Calculated properties

Calculations on LiRu$_{7}$N (Cmc2$_{1}$, No. 36) with r²SCAN yield a modulus of rigidity of 146 GPa and a Young's modulus E of 366 GPa. With AMSET without the carriers' screening of phonons (r2SCAN's bands fitted to HSE06's, with spin-orbit coupling), we obtain for ZnRh$_{2}$O$_{4}$ (Fd$\bar{3}$m, No. 227) (temperature: 900, bands: hse06, carriers: electrons, doping: 19) an AMSET-calculated electron mobility μ$_{e}$ at 900 K of 16 cm2/V·s, a second-best-axis μ$_{n}$ at 900 K computed with AMSET of 16 cm2/V·s, a POP share of the total electron scattering rate at 900 K (pure crystal) of 94 %, a Fröhlich scattering rate for electrons in the pristine material at 900 K of 155.0 per ps, an electron drift mobility μ computed using AMSET at a carrier density of 10¹⁹ cm⁻³ and 900 K of 14 cm2/V·s and an electron conductivity σ$_{n}$ at 900 K (10¹⁹ electrons/cm³, AMSET) of 22 S/cm. Calculations on ZnBe$_{31}$O$_{32}$ (P3m1, No. 156) with r²SCAN yield a formation energy of -2.9 eV/atom. Calculations on Sc$_{2}$WB$_{6}$ (R$\bar{3}$m, No. 166) with r²SCAN yield a r2SCAN square-wire resistivity ρ (w = 8 nm, T = 300 K) of 47.9 uOhm cm. With r²SCAN, we obtain for CaYSi$_{4}$ (I$\bar{4}$m2, No. 119) an atomic volume of 20 Å³/atom. Calculations on chalcopyrite GaAlAs2 (I-42d) with r2SCAN+rVV10 yield a density ρ of 4.52 g/cm3, a formation energy ΔE$_{cp}$ relative to the most competing phases of 4 meV atom⁻¹ and an atomisation energy per atom of 3.74 eV/atom. With r2SCAN+rVV10, we obtain for PbHfCl6 (R-3) a density ρ of 4.55 g/cm3, a formation energy ΔE$_{cp}$ relative to the most competing phases of 10 meV atom⁻¹ and an atomisation energy per atom of 4.09 eV/atom. With r2SCAN+U, we obtain for Ni$_{2}$O$_{3}$ (Fddd, No. 70) an atomic volume of 10 Å³/atom.